Calculated properties

MACE-MPA-0 (machine-learned potential) run on In6P5As (Cm) finished: B_0 = 53 GPa
PBEsol run on tungsten titanium oxide (WTi3O8) (No. 21), +1.5% (010) biaxial strain finished: unit-cell edge length a = 5.521 Å, b-axis lattice constant = 9.226 Å, c lattice constant = 5.524 Å, mass density = 5.375 g cm⁻³, mean nearest-neighbour distance = 1.945 Å, shortest O–neighbor distance in the first coordination shell = 1.925 Å
LDA run on In2AlGaO6 (R3), +2.4% biaxial strain in the (0001) plane finished: calculated bandgap = 1.37 eV
PBEsol run on tungsten mononitride (No. 194) finished: near-Fermi-level density of states (DOS, window half-width ≈ 0.2 eV) = 0.631 states/eV per atom, average electron speed at the Fermi level = 4.688 10⁵ m/s, polycrystalline shear modulus in the Voigt-Reuss-Hill approximation = 116.7 GPa, E_VRH = 318.6 GPa, E − E_WZ = 186.1 meV per atom, VRH Poisson's ratio = 0.365 [experiment: WN (phase not stated): Young's modulus = 390 GPa (single crystal)]
PBEsol run on Ta3Zr2CrN6 (P3m1), on the lattice of Ta3Mo2CrN6 finished: mean nearest-neighbour distance = 2.134 Å, mean distance d_avg of the 6 nearest atoms from the Zr site = 2.252 Å
PBE run on lanthanum yttrium aluminum oxide (LaYAl2O6) (No. 155), -1% (0001) biaxial strain finished: hole effective mass (harmonic mean over directions) = 1.661 mₑ, total energy per atom referenced to zero strain = 3.251 meV per atom, average in-plane normal stress (+ tensile, − compressive) = -4.583 GPa
PET-OMat-S (machine-learned potential) run on Hf-V compound HfV (No. 187), under 20 GPa pressure finished: V/N = 16.0 Å3/atom
PBEsol run on sodium lithium gallium selenide (NaLiGa2Se4) (No. 20), uniaxially strained by +1.5% along [010], zero transverse strain finished: hole effective mass (harmonic mean over directions) = 0.700 mₑ, total energy per atom referenced to zero strain = 0.656 meV per atom, stress along the uniaxial loading direction (positive for tension) = 0.549 GPa
PBE run on lithium yttrium tantalum oxide (Li4YTaO6) (No. 5), uniaxially strained by +2.4% along [100], zero transverse strain finished: hole effective mass (harmonic mean over directions) = 1.746 mₑ
LDA run on PbZrO2Se (No. 99), -1% (100) biaxial strain (remark: doubtful) finished: conduction-band effective mass = 0.66 mₑ
RPBE run on TiMo6Al (Pm-3), -1.5% uniaxial strain along [111] finished: V/N = 15.9 Å3/atom
PBEsol run on tantalum niobium vanadium oxide (TaNb2VO10) (No. 6), -0.5% uniaxial deformation along [100] finished: longest Ta bond length in the first coordination shell = 2.176 Å, mean transverse normal strain = 0.091 %
PBE run on WSSe, sheet (remark: doubtful) finished: electron affinity = 4.10 eV
PBEsol run on copper scandium gallium oxide (Cu2ScGaO4) (No. 164) finished: polycrystalline shear modulus in the Voigt-Reuss-Hill approximation = 50.12 GPa, E_VRH = 135.6 GPa, C44 = 22.88 GPa, isotropic aggregate V_S = 3.052 km s⁻¹, elastic-constant Debye temperature T_D = 448.9 K
PBEsol run on B2NSb (P3m1) finished: softest optical mode frequency at q = 0 (negative if unstable) = -151.3 1/cm
PBEsol run on Pd-Au-Sn compound PdAuSn2 (No. 164), -1% uniaxial deformation along [0001] finished: unit-cell edge length a = 4.175 Å, c lattice constant = 5.534 Å, mass density = 10.75 g cm⁻³, mean nearest-neighbour distance = 2.746 Å, shortest Pd–neighbor distance in the first coordination shell = 2.739 Å, longest Pd bond length in the first coordination shell = 2.767 Å
PET-OMat-S (machine-learned potential) run on TiZrN2 (P4/mmm) finished: V/N = 11.0 Å3/atom
LAK run on magnesium tin oxide (MgSnO2) (No. 11) finished: V/N = 16.8 Å3/atom
GFN1-xTB (tight binding) run on Mo4SSe7 (No. 6) (remark: doubtful: it relaxed to a cell whose proportions differ from the given one's by over 8%) finished: calculated bandgap = 0.94 eV
HSE06 run on BaSnP2O8 (No. 12), -3% uniaxial deformation along [010] finished: calculated smallest valence-to-conduction band gap at the same k-point = 5.712 eV [experiment: unstrained BaSnP2O8 (C2/m): optical gap = 3.65 eV (UV absorption edge, UV-Vis absorption)]
PET-OMat-S (machine-learned potential) run on In3Ga2Al2P7 (R3m), +2.4% biaxial strain in the (10-10) plane, other dimensions held finished: total energy per atom referenced to zero strain = 13.16 meV per atom, average in-plane normal stress (+ tensile, − compressive) = 3.606 GPa
rev-vdW-DF2 run on tantalum mononitride (No. 194) finished: formation enthalpy = -1.25 eV/atom [experiment: TaN (phase not stated): formation enthalpy = -252 kJ/mol, or -1.31 eV/atom (298 K)]
PW91 run on antiperovskite Mn3ZnC (No. 221), FM state finished: magnetic moment per atom = 1.37 μ_B/atom [experiment: Mn3ZnC (perovskite, Pm-3m): saturation moment per atom = 0.948 μB (printed per Mn atom)]
r2SCAN run on Cu2InScO4 (P2/m), on the lattice of Cu2InAlO4 (remark: doubtful) finished: hole effective mass (harmonic mean over directions) = 4.077 mₑ